When PH$_{3}$(ads) on Rh(100) is calculated with rev-vdW-DF2 (remark: this method missed its lab check), the adsorption energy ΔE$_{ads}$ (exothermic negative) is -1.76 eV.